Ti(N(CH3)2)CpN adsorbed on N/Ti-terminated TiN(100)
functional: rev-vdW-DF2
longest C–C bond in the adsorbed species: 1.44 Å